Calculated properties

At the scalar-relativistic r2SCAN level, a free pair of neutral nickel and germanium atoms (lowest state found, φ defined by V(r) = (Z_1Z_2e²/4πε_0r)φ(r)) (remark: not checked against measurements) shows a screening function (1.2 Å apart) of 0.00309, a screening function (1.3 Å apart) of 0.00195, a screening function (1.4 Å apart) of 0.00114, a screening function (1.5 Å apart) of 0.000580, a screening function (1.6 Å apart) of 0.000191 and a screening function (1.8 Å apart) of -0.000251. According to scalar-relativistic r2SCAN, a free pair of neutral chromium and strontium atoms (lowest state found, φ defined by V(r) = (Z_1Z_2e²/4πε_0r)φ(r)) (remark: not checked against measurements) has a screening function (1.2 Å apart) of 0.00449, a screening function (1.3 Å apart) of 0.00316, a screening function (1.4 Å apart) of 0.00223, a screening function (1.5 Å apart) of 0.00158, a screening function (1.6 Å apart) of 0.00114 and a screening function (1.8 Å apart) of 0.000624. At the scalar-relativistic r2SCAN level, a free pair of neutral nickel and strontium atoms (lowest state found, φ defined by V(r) = (Z_1Z_2e²/4πε_0r)φ(r)) (remark: not checked against measurements) shows a screening function (2 Å apart) of -0.000161. According to scalar-relativistic r2SCAN, an isolated pair of neutral Sb and W atoms (lowest electronic state found, the interaction energy over the bare nuclei's repulsion) (remark: not checked against measurements; lacks spin-orbit coupling, which matters here) has a screening function (1.1 Å apart) of 0.00383, a screening function (1.2 Å apart) of 0.00275, a screening function (1.3 Å apart) of 0.00197, a screening function (1.4 Å apart) of 0.00141, a screening function (1.5 Å apart) of 0.000997 and a screening function (1.6 Å apart) of 0.000678.